EuTi2Ir2 in I4/mmm, on the lattice of CaTi2Ir2 by PBEsol+U → magnetic moment 1.5 μ_B/atom
RbCu3SSe in P3m1, on the lattice of CsCu3SSe by DFT (PBEsol) → static dielectric constant ε0 8
ordered HfTe0.75Se0.25 in C2 by N12-SX → average volume per atom 22 Å3/atom
Ti4AuIn3 in P4/mmm by DFT (PBEsol) (remark: without LO-TO splitting) → maximum zone-center phonon frequency (no LO-TO splitting) 240 cm⁻¹
Nb3Mo3AlSn in R3 by DFT (r2SCAN) (remark: doubtful) → electron-phonon resistivity at 300 K 171 uOhm cm
Mg2Cd4Se5Te in P3m1 by MGGAC → effective mass of electrons 0.20 m_0
Ni2PdO4 in Cmmm by hybrid DFT (HSE06) (remark: not the ground state) → computed bandgap energy 2.5 eV
BaPdO3 in P6322, on the lattice of CaPdO3 by DFT (r2SCAN) → mean distance to the closest neighbouring atom 2.046 Å, mean distance between the barium site and the 6 closest atoms 2.420 Å
Mg2Sn4S5Se in Pmm2 by BEEF-vdW (remark: doubtful: the gap is so narrow that the bands may be inverted) → hole effective mass (harmonic mean over directions) 0.240 m_0
FeAu5 in Cmmm by hybrid DFT (HSE06) (remark: without LO-TO splitting) → maximum zone-center phonon frequency (no LO-TO splitting) 163 cm⁻¹
Mg4Si3GeN8 in P1 by HSE06+BSE → refractive index at λ = 589 nm from the Bethe–Salpeter equation 2.190
distrontium copper trioxide in Immm, +2.4% biaxial strain in the (001) plane, other dimensions held by DFT (r2SCAN) (remark: without LO-TO splitting) → maximum zone-center phonon frequency (no LO-TO splitting) 486 cm⁻¹
Sr3Ti2SnO9 in P-3m1 by DFT (PBEsol) → formation enthalpy -3.0 eV per atom
MgZnHfTiN4 in P2/m by PET-OMat-S (machine-learned potential) (remark: doubtful: the cell and its end members may not have kept one structure) → mixing enthalpy with respect to P2/m Mg2HfTiN4 and P2/m Zn2HfTiN4 -13.08 meV atom⁻¹
Sc2O in P-3m1 by DFT (r2SCAN) → computed bandgap energy 0.0 eV
AlGaPBi in Cc by DFT (PBEsol) → longitudinal sound velocity vl (polycrystalline) 4.366 km s⁻¹, polycrystalline shear wave velocity 2.465 km s⁻¹, elastic Debye temperature θD 278.2 K
molybdenum triselenide in Pnma by mTASK → computed bandgap energy 0.6 eV
Ta3MoC4 in Pmmm by hybrid DFT (HSE06) → formation enthalpy -0.5 eV per atom
AlB2N3 in Imm2, -1% biaxial strain in the (010) plane by LAK → E_strained − E_unstrained 3.657 meV atom⁻¹, mean in-plane normal stress in the tension-positive convention -7.141 GPa
TiNbCr4 in F-43m by DFT (PBEsol) → average DOS within approximately ±0.2 eV of the Fermi level 0.670 states/eV per atom
SrGa2O4 in P21 by hybrid DFT (HSE06) → incompressibility 68 GPa
MgSc2GeO6 in P-3m1, -0.8% biaxial strain in the (0001) plane by hybrid DFT (HSE06) → computed bandgap energy 1.0 eV
ordered Zr2.5Ti0.5Sn in I4/mmm, +4.5% shear strain between [001] and [110] by PET-OMat-S (machine-learned potential) (remark: without LO-TO splitting) → maximum zone-center phonon frequency (no LO-TO splitting) 201 cm⁻¹
Sc2AgAl in Cmcm by hybrid DFT (HSE06) → computed bandgap energy 0.0 eV